DFT results

With PET-MAD-S 1.6 (machine-learned potential), we obtain for TiGeO4 (Pmmm) (under uniaxial strain of -2% in the [100] direction) a volume per atom of 9.8 Å³/atom. With PET-OMat-S (machine-learned potential), we obtain for TaNbN2 (Cm) a volume per atom of 13.2 Å³/atom. With MACE-MPA-0 (machine-learned potential), we obtain for Sr2PbNbO6 (P4/mmm) a volume per atom of 15.5 Å³/atom. Calculations on Pt2Ni2SiGe3 (Pm) with MACE-MPA-0 (machine-learned potential) yield a volume per atom of 15.0 Å³/atom.